[CAM-B3LYP] Ce6Si4S17 in P-1, on the r2SCAN structure: calculated bandgap = 6.52 eV [lab value: band gap = 2.56 eV (triclinic)]